DFT results

| Compound | Symmetry | System | Method | Remark | Result |
|---|---|---|---|---|---|
| CdS | P63mc | four-layer ABC-stacked (cubic) inclusion on (0001), both interfaces combined, period 54 Å | HSE06 on r²SCAN geometries | not checked against measurements | calculated narrowing of the energy gap E_g 0.054 eV; ΔE_v relative to the perfect crystal 0.021 eV; ΔE_c relative to the perfect crystal (positive = higher in energy) -0.033 eV; calculated bandgap of the fault-free crystal 2.194 eV |
| Pca2₁ ZrO2 with 3.12% Mn on cation sites, compensated by vacancies on 1.56% of O sites | - | fully relaxed, single Zr31MnO63 SQS | r²SCAN+rVV10 | - | ECN of Mn 5.6; average bond length l_av of Mn 2.162 angstrom; ECN of Zr 6.7; average bond length l_av of Zr 2.143 angstrom; ECN of O 3.4; average bond length l_av of O 2.142 angstrom |